With r2SCAN meta-GGA, we obtain for Cu3Au2Zn6 [Imm2] a reflectance at 450 nm of 54 %, a reflectance at 550 nm of 67 %, a reflectance at 633 nm of 70 % and a reflectance at 650 nm of 71 %.